According to r2SCAN+rVV10, the etch step *TaO + *F → TaOF(g) (the Ta is an adatom, and takes F from the terrace) on F-covered Ta(110) (7.3 F atoms per nm² on the terrace) (surface unit cell of 1.23 nm²) has a tantalum-fluorine distance in the transition-state geometry, for the bond that forms of 2.87 angstrom, a r‡(Ta-F), shorter of two cleaved bonds of 2.91 angstrom, a r‡(Ta-F), longer of two cleaved bonds of 3.83 angstrom and a lower bound on the magnitude of the transition-state imaginary frequency of 125 cm^-1. According to r2SCAN ΔSCF, Al on C's site next to Be on C's site in C [Fd-3m] (charge -1, atom: Be with 6 C at 1.62 to 1.93 Å and 1 Al at 1.96 Å, part of the defect) (remark: such values missed their lab check, which had only other elements; one k-point can split like atoms by about 0.3 eV) has a Be 1s core-level binding energy shift relative to substitutional Be on the C site in charge state -2 of 5.55 eV. According to HSE06 ΔSCF on r2SCAN+rVV10 geometries, an O atom (in C4H10AlO4; bonded to C and O; accepting an H bond from O) of the adsorbed product of the step O-AlMe(OiPr)* + O3 → O-Al(OiPr)(OOOMe)* (earlier: AlMe2(OiPr) monomer binds at O-H and loses Me as CH4) on hydroxylated α-Al₂O₃(0001) termination with 15.3 μ-OH/nm² (surface coverage 0.73 nm⁻²) (remark: its lab check passed, but had no case like this; the product may have lower forms; less sure, as electrons probably drifted into a level that the hole pulls down) has an O 1s binding energy (referenced to the vacuum level of the adsorbate-free surface, calibrated to one measured line) of 537.77 eV and an O 1s chemical shift referenced to the substrate's own O 1s line of 3.61 eV. At the PBEsol level, the band of the antisymmetric Si-O stretch of O bonded to two Si (one mode per cell) at the reacting site after the step O-H* + SiMe3(NEt2) → O-SiMe2(NEt2)* + CH4 on amorphous SiO₂ surface carrying 4.1 × 10¹⁴ OH/cm² (1.5 nm² supercell) (remark: not checked against measurements; one small patch, and a learned potential made the glass; the product may have lower forms) shows an infrared intensity per cell for polarization perpendicular to the surface of 250 km/mol. According to PBEsol, Ti-alloyed polar Pca2₁ Hf₀.₅Zr₀.₅O₂ with Ti on 12.5% of cation sites ((111) film, equibiaxial strain +2%, one SQS realization, cell contents Hf₁₄Zr₁₄Ti₄O₆₄) (remark: not checked against measurements) has an average clamped static dielectric constant of 40.3, a static dielectric constant normal to the film at fixed strain of 38.9, a mean electronic dielectric constant of 5.54, a static relative permittivity ε_r along the long axis a at constant strain of 28.3, an ε_b at fixed strain (static) of 42.9 and a static relative permittivity ε_r along the polar c-axis at constant strain of 49.6. According to ωB97X-D3(BJ), the gas-phase ligand exchange CoCl2 + Al(N(CH3)2)3 → Co(N(CH3)2)Cl + Al(N(CH3)2)2Cl has a distance between the newly bonded Co and N atoms in the first product of 1.80 angstrom, a Mayer bond order (MBO) of the newly formed Co–N bond in the first product of 1.05, a q_Hirshfeld(Co) in product 1 of 0.43 e, a new Al–Cl bond length in the second product of 2.10 angstrom, a MBO of the newly formed Al–Cl bond in product 2 of 1.13 and a q_Hirshfeld(Al) in product 2 of 0.57 e. At the rev-vdW-DF2//r2SCAN+rVV10 level, SiH2Cl2 adsorbed on GaN(10-10), with one F on each top Ga and one H on each top N (coverage 1.01 per nm², reacted: split into SiH2FCl (with F from the surface, unbound) and Cl (on Ga), 1 Si-Cl bond opened) (remark: not checked against measurements; other products may be lower) shows a ΔE_ads, reactive, from the gas phase (exothermic < 0) of -1.19 eV. According to r2SCAN+rVV10, the band of the W-C stretch of C bonded to O, two Ru and W (mixed with the W-C stretch of C bonded to O and W; one mode per cell) at the reacting site after the step W(CO)5* → W(CO)4* + CO* (earlier: W(CO)6 dissociates at its bond to CO) on bare (0001)-oriented Ru (1.0 nm² supercell) (remark: the product may have lower forms) has an average bond length for the stretching mode of 2.057 angstrom, a k_∥ (Cartesian, interatomic, along the bond) of 9.4 eV/Å² and a fraction of the band's vibrational character from the assigned motion of 29 %. According to r²SCAN, Zn segregant at the N-terminated Rh(111)/TiN(111) coincidence interface (solute coverage 1 atom per 1.00 nm², 16:13 coincidence cell, 13.9° rotation, TiN strained -0.4% and -0.4%) (remark: not checked against measurements; an idealized interface, with no sites tried inside the TiN) has an E_seg,min (from a bulk Rh substitutional site, negative if bound) of -0.37 eV. At the LAK on r2SCAN geometries level, InSb (F-43m) at a substitutional Tl doping level of 4.5×10²⁰ cm⁻³ (In-site dopant fraction x = 3.12%) (ordered doping with neutral centers, lattice parameters constrained to undoped r2SCAN+rVV10 values, excluding spin-orbit coupling) (remark: the same calculation in HSE06 missed its lab check) shows a computed bandgap shift upon doping, measured between the host-like band edges of -0.071 eV. At the PBEsol on HSE06 geometries level, the (Si(Ga) + Li(Ga)) complex in monoclinic gallium oxide (charge 0, spin 1/2, on the Ga site with 4 O at a mean 1.84 Å and the Ga site with 4 O at a mean 1.84 Å, about C1 symmetry, nucleus: Ga with 4 O at 1.81 to 1.89 Å, 1.89 Å from the atom with the most spin) (remark: the isotropic part lacks core polarization) shows an isotropic hyperfine parameter a(⁶⁹Ga) of -71.8 MHz and an anisotropic part (A∥ − a_iso)/2 of the ⁶⁹Ga hyperfine interaction of 1.47 MHz. According to r²SCAN, an O vacancy with added H near the interface of HfO2/SiO2 on Si(001) (model 2) (1.0 Å into the amorphous SiO2 from interface 1, the upper (001) face of Si against SiO2) (remark: one site in one model; not checked against measurements) has a hydrogen binding energy relative to the interstitial 2.7 Å inside amorphous SiO₂, with the Fermi level at the silicon valence band maximum (positive if bound) of -0.13 eV, an energy gained by binding H, relative to interstitial H 2.7 Å into a-SiO₂, for E_F at the centre of the Si gap of 0.07 eV and a binding energy of H referenced to interstitial H (2.7 Å into the amorphous SiO₂), Fermi energy at the CBM of Si, positive = bound of -0.31 eV. According to r2SCAN+rVV10, the band of the S-H stretch of weakly hydrogen-bonded SH bonded to Ge (one mode per cell) at the reacting site after the step S-H* + SiMe3(NMe2) → S-SiMe3* + HNMe2 on fully passivated Ge(100)-2×1 with one SH on each dimer atom along one side of the row and one H on each along the other (1.3 nm² supercell) (remark: the product may have lower forms; rough for a hydrogen-bonded group) has a Morse-corrected vibrational frequency of 2402 cm^-1. According to HSE06 ΔSCF on r2SCAN+rVV10 geometries, a Cl atom (bonded to B) of intact adsorbed BCl3 on F-terminated amorphous HfO₂ (6.7 F nm⁻²) (surface coverage 0.84 nm⁻²) (remark: not checked against measurements; one small patch, and a learned potential made the glass; the surface is metastable, as it has a lower form) has a Cl 2p3/2 BE shift (reference: Cl attached to B in BCl₃ vapor) of -2.34 eV. According to r2SCAN on r2SCAN+rVV10 geometries, a Cl atom (bonded to Al of the surface) of reacted Si2Cl6 (split into Cl5Si2 (on Al) and Cl (on Al)) on adsorbate-free Al (111) facet (surface coverage 0.91 nm⁻²) (remark: other products may be lower) has a ground-state Bader charge of Cl of -0.81 e, a QTAIM charge of Cl in the presence of the core hole, including the hole's charge of -0.10 e and an adsorbate Bader electron gain in the core-hole state (overstates charge transfer) of 0.39. According to binary-encounter-Bethe (BEB) theory on G0W0 levels//ωB97X-D3(BJ), gaseous As(OEt)3 (name: triethoxyarsine) (remark: not checked against measurements) has a total electron ionization cross section at 10 eV of 0.0349 Å², a total electron ionization cross section at 12 eV of 0.665 Å², a total electron ionization cross section at 15 eV of 2.98 Å², a total electron ionization cross section at 20 eV of 8.60 Å², a total electron ionization cross section at 30 eV of 17.2 Å² and a total electron ionization cross section at 50 eV of 24.6 Å². According to r2SCAN molecular dynamics, the recoil ejection of GaCl from the surface of GaAs (110) (bare starting surface, added chlorine coverage 3.0 nm⁻²) (5.882 eV recoil along the outward surface normal applied to GaCl as a unit, bridging ligands included, 3 Ga-As and 1 Cl-Ga surface bonds, Ga 1.91 Å beneath the topmost atom, 1.35 nm² supercell, T = 0 K, single MD trajectory) has a magnetic moment enclosed by the atom-centred spheres of the GaCl at a simulation time of 16.54 fs of 0.00 μ_B, a magnetic moment enclosed by the atom-centred spheres of the GaCl at a simulation time of 35.43 fs of 0.00 μ_B, a magnetic moment enclosed by the atom-centred spheres of the GaCl at a simulation time of 59.98 fs of 0.00 μ_B, a magnetic moment enclosed by the atom-centred spheres of the GaCl at a simulation time of 88.41 fs of 0.00 μ_B, a magnetic moment enclosed by the atom-centred spheres of the GaCl at a simulation time of 125.55 fs of 0.03 μ_B and a magnetic moment enclosed by the atom-centred spheres of the GaCl at a simulation time of 172.67 fs of 0.04 μ_B. According to RPBE//r2SCAN+rVV10, the etch step *OH + *OH → *O + H2O(g) (H2O forming from OH and a neighbouring OH; once the site has reacted with 2 HCl) on IrO₂ (110) surface, no adsorbates (surface unit cell of 1.20 nm²) (remark: not checked against measurements; other bonds change too; the initial surface may have a lower form) has an energy change of the step to separated products, at the best site found of 1.77 eV. At the r²SCAN level, InAs (F-43m) at a substitutional Mn doping level of 5.6×10²⁰ cm⁻³ (In-site dopant fraction x = 3.12%) (ordered doping with neutral centers, lattice parameters constrained to undoped r2SCAN+rVV10 values, excluding spin-orbit coupling) (remark: the same calculation in HSE06 missed its lab check) shows an absorption-edge blueshift of 0.178 eV, a m*_h,opt of 0.509 m_0 and an unscreened plasma frequency of 1.23 eV. At the transition-state theory on r2SCAN+rVV10 level, the reaction Si-Si + H2 → Si-H + H-Si of one molecule with one Si-Si bond in amorphous SiO_x (x = 1.5) in a supercell of composition Si₄₄O₆₆ (reacting bond 2.36 Å, picked for a low TS and a low product, attacked Si CN = 2 O + 2 Si, leaving Si CN = 2 O + 2 Si, angles to the bond 100°/101°/108°) (remark: not checked against measurements; the glass is a bond-switching model; other bonds change too; the highest of 2 saddles; no tunnelling or back reaction) shows a log10 of the frequency factor in s⁻¹ at 900 °C, zero-point term included of 12.5. At the RPBE//r2SCAN+rVV10 level, the reaction Br* + H* → HBr(g) (recombinative desorption) at the two atoms of one dimer (Ge-Br and Sn-H) on otherwise chlorine-covered germanium (001)-(2×1) surface (surface cell area 2.56 nm²) (remark: r2SCAN+rVV10 missed its lab check on barriers) shows an E_a of 1.04 eV, an E_a,rev (from adsorbed products) of 0.29 eV and an energetic span δE, max(E_j − E_i) with state j after state i, desorption included of 1.04 eV. According to RPBE on r2SCAN geometries, Auᵢ in tantalum nitride [No. 187] (remark: not checked against measurements; it pushes an atom of N off its site) has a solution energy of Au relative to bulk Au of 13.11 eV. At the PBEsol level, P42/nmc tetragonal ZrO₂ containing 9.38% gallium and 9.38% vanadium on the metal sites (no applied stress, one SQS realization with cell contents Zr₂₆Ga₃V₃O₆₄) (remark: not checked against measurements; the tetragonal cell is distorted, and is tetragonal only on average) shows a mean electronic dielectric constant of 5.65. At the r2SCAN+rVV10 level, AgAlP₂Se₆ monolayer, CuInP₂S₆ structure type (relaxed from polar initial geometry, dipole pointing upward) (remark: it has no polar well) shows an in-plane lattice constant of 6.346 angstrom. According to HSE06 ΔSCF on r2SCAN geometries, a metal with a share of the trapped electrons at an O vacancy holding one H (charge -1; with two electrons trapped on metals) in amorphous In-Ga-Zn oxide (In:Ga:Zn = 1:2:1) (remark: not checked against measurements; a learned potential made the glass; some sites may ionize in a larger cell; some sites aren't minima in HSE06; some sites include a lasting rearrangement of the glass; most sites are probably less stable than at charge +1) has a 1σ of the Ga 2p CLS (N = 21 sites with Ga as that atom) of 0.20 eV and a 1σ of the In 3d CLS (N = 22 sites with In as that atom) of 0.29 eV. At the rev-vdW-DF2 level, the transition state for diffusion of P into the Si-terminated tetragonal MoSi2(112) surface (1.2 P atoms/nm², between its most stable site up to 2.15 Å deep and that 2.15 to 4.3 Å deep) (remark: the saddle leads to a state with a displaced host atom) shows a height of P relative to the top atomic plane of the clean surface of -3.81 angstrom, a minimum P–Mo interatomic distance of 2.28 angstrom and a Bader charge on P of -1.33 e. According to harmonic transition-state theory on r2SCAN+rVV10//rev-vdW-DF2, the dissociation of adsorbed MoO₂I₂ into adsorbed MoO₂I and I on B-precovered Mo(321) (16.2 B atoms per nm²) (1.11 nm² surface supercell) (remark: the same calculation in rev-vdW-DF2 missed its lab check on clean surfaces' barriers; it may split as it lands; the search may have missed a lower arrangement of the layer; no saddle was found on the path; may be too fast, as any rise to the separated fragments isn't counted) has a decadic logarithm of the forward rate coefficient in s⁻¹ at 200 °C of 11.1, a decadic logarithm of the forward rate coefficient in s⁻¹ at 300 °C of 11.6 and a decadic logarithm of the forward rate coefficient in s⁻¹ at 400 °C of 12.0. At the HSE06 on r2SCAN geometries level, an O atom (bonded to 1 In and 2 Ga; 2.98 Å from the defect) at an O vacancy holding two H (charge 0; as two H on metals; the missing O was bonded to 2 In and 1 Ga; nearest metals Ga at 1.9 Å, Ga at 2.7 Å, In at 2.9 Å, Ga at 3.2 Å and In at 3.3 Å) in amorphous In-Ga mixed oxide with a molar In-to-Ga ratio of 1:2 (remark: such values missed their lab check; a learned potential made the glass) shows an oxygen-17 quadrupolar coupling C_Q of 4.25 MHz. According to HSE06 on r2SCAN+rVV10 geometries, (Y, Gd)-codoped HfO₂ in the antipolar Pbca structure (6.25% and 6.25% cation substitution, respectively, with compensating vacancies at 3.12% of O sites) (no applied stress, one SQS realization with cell contents Hf₂₈Y₂Gd₂O₆₂) (remark: not checked against measurements; 4f levels left out) has a computed bandgap (counting any defect levels) of 5.7 eV. At the PBE0-D3(BJ)//ωB97X-D3(BJ) level, the gas-phase ion-pair formation e⁻ + W(CO)5(py) → W(CO)4(py)⁻ + CO⁺ + e⁻ (py: pyridine) (remark: not checked against measurements) shows a thermochemical threshold E_th(0 K) of 14.19 eV. According to r2SCAN+rVV10, In and Gd co-doped wurtzite AlN (12.5% and 12.5% of cation sites, respectively) (stress-free, one Al₃₆In₆Gd₆N₄₈ SQS, homogeneous ferroelectric reversal along the path through the layered-hexagonal nonpolar reference) (remark: not checked against measurements) has a polarization reversal barrier of 273.5 meV per formula unit, an energy of the switched state relative to the initial state, with the dopant sites unchanged of 2.1 meV per formula unit and a ferroelectric polarization P_s along c, half of the total reversal 2P_s of 121.4 μC/cm2. At the PBEsol level, randomly distributed Br_Cu substitutional defects in copper [No. 225] (defect-to-lattice-site ratio 5.8:100) shows a shortest Br–Br distance of 2.95 angstrom, a smallest separation between any bromine atom and its nearest copper neighbour of 2.40 angstrom and a shortest Cu–Cu distance of 2.29 angstrom.